Computed values

neutral loss of CO on electron ionization of gaseous MnI(CO) (products: MnI⁺ + CO + 2 e⁻) was studied in B2GP-PLYP-D3(BJ)//ωB97X-D3(BJ) (remark: not checked against measurements; spin-contaminated), where its thermochemical threshold energy at 0 K equals 7.86 eV.
Within B2GP-PLYP-D3(BJ)//ωB97X-D3(BJ), the gas-phase ion-pair dissociation e⁻ + LaFCl2 → LaFCl⁺ + Cl⁻ + e⁻ (remark: not checked against measurements) is found to have a thermochemical threshold energy at 0 K of 7.60 eV.
Within ωB97M-V//ωB97X-D3(BJ), the InF + Br⁺ + 2e⁻ channel in the electron ionization of gas-phase InFBr (remark: not checked against measurements) is found to have a thermochemical threshold energy at 0 K of 12.91 eV.
Within r2SCAN-D4//ωB97X-D3(BJ), the gas-phase dissociative electron attachment e⁻ + InFBr2 → InBr2 + F⁻ (remark: not checked against measurements) is found to have a thermochemical threshold energy at 0 K of 1.11 eV.
the gas-phase dissociative electron attachment e⁻ + Hf(NH2)(NMe2) → Hf(NH2) + NMe2⁻ was studied in CCSD(T)//ωB97X-D3(BJ) (remark: not checked against measurements), where its thermochemical threshold energy at 0 K equals 3.53 eV.
Within PBE0-D3(BJ)//ωB97X-D3(BJ), the gas-phase dissociative ionization e⁻ + MeSO3H → CH3SO2⁺ + OH + 2 e⁻ (parent molecule: methanesulfonic acid) (remark: not checked against measurements) is found to have a thermochemical threshold energy at 0 K of 12.49 eV.
the gas-phase dissociative electron attachment e⁻ + Mo(MeCp)(CO)(NO) → Mo(CO)(NO) + MeCp⁻ was studied in B2GP-PLYP-D3(BJ)//ωB97X-D3(BJ) (remark: not checked against measurements; the double hybrid and the other functionals disagree; a ground state's spin is unsure; spin-contaminated), where its thermochemical threshold energy at 0 K equals 3.99 eV.
Within ωB97M-V//ωB97X-D3(BJ), e + AsH2(OH) → H + AsH(OH)+ + 2e (dissociative ionization, gas phase) (remark: not checked against measurements) is found to have a thermochemical threshold energy at 0 K of 11.16 eV.
dissociative electron capture by TaCl4(OH) in the gas phase giving TaCl4 + OH⁻ was studied in r2SCAN-D4//ωB97X-D3(BJ) (remark: not checked against measurements), where its thermochemical threshold energy at 0 K equals 2.80 eV.
Within CCSD(T)//ωB97X-D3(BJ), the gas-phase ion-pair formation e⁻ + nBuSH → nPr⁺ (rearranged) + CH2SH⁻ + e⁻ (parent molecule: 1-butanethiol) (remark: not checked against measurements) is found to have a thermochemical threshold energy at 0 K of 10.24 eV.
the gas-phase dissociative electron attachment e⁻ + Hf(MeCp)Me(OMe) → Hf(MeCp)Me + OCH3⁻ was studied in PBE0-D3(BJ)//ωB97X-D3(BJ) (remark: not checked against measurements), where its thermochemical threshold energy at 0 K equals 3.76 eV.
Within B2GP-PLYP-D3(BJ)//ωB97X-D3(BJ), the gas-phase dissociative ionization e⁻ + Ir(CO)(PMe3) → Ir(CO)⁺ + PMe3 + 2 e⁻ (remark: not checked against measurements) is found to have a thermochemical threshold energy at 0 K of 11.26 eV.
the gas-phase DEA channel GeF4(OH2) + e⁻ → GeF3(OH2)⁻ (as loosely bound fragments) + F was studied in ωB97M-V//ωB97X-D3(BJ) (remark: not checked against measurements), where its thermochemical threshold energy at 0 K equals 1.15 eV.
the dissociative attachment of a free electron to FeO(OH)2 (gas phase, products Fe(OH)2⁻ and O) was studied in PBE0-D3(BJ)//ωB97X-D3(BJ) (remark: not checked against measurements), where its thermochemical threshold energy at 0 K equals 1.80 eV.
the gas-phase ion-pair formation e⁻ + Hf(OEt)4 → Hf(OEt)3⁺ + OEt⁻ + e⁻ was studied in B2GP-PLYP-D3(BJ)//ωB97X-D3(BJ) (remark: not checked against measurements), where its thermochemical threshold energy at 0 K equals 9.31 eV.
Within PBE0-D3(BJ)//ωB97X-D3(BJ), the gas-phase ion-pair formation e⁻ + MeCpH → C5H5⁺ (SMILES [C]1=CC=CC1) + CH3⁻ + e⁻ (parent molecule: 1-methylcyclopentadiene) (remark: not checked against measurements; a ground state's spin is unsure) is found to have a thermochemical threshold energy at 0 K of 12.99 eV.